transition-state theory on rev-vdW-DF2//r2SCAN+rVV10 (no better than guessing on published processes) gives the initial uptake of Si2Cl6 after the inhibitor aniline (100 Pa; a full layer wherever it stays) on bare W(110) versus amorphous Si3N4 with 4.3 NH2 and 4.3 NH per nm² (partial pressure of the precursor: 10 Pa) (remark: this method missed its lab check on sticking probabilities; first steps on ideal surfaces, not a film's selectivity; one patch of a glass that a learned potential made; the limits are for a further step that takes 1 s or no time; the slab has a lower form; this approach missed its lab check on selectivity; uptake on W(110) is rough) a lower limit of the common logarithm of the W(110)-to-Si3N4 uptake-rate ratio at 400 °C of 0.9, a lower limit of the common logarithm of the W(110)-to-Si3N4 uptake-rate ratio at 550 °C of -1.4, an upper limit of log10 of the uptake rate on W(110) over that on Si3N4 at 400 °C of 3.4 and an upper limit of log10 of the uptake rate on W(110) over that on Si3N4 at 550 °C of 3.9.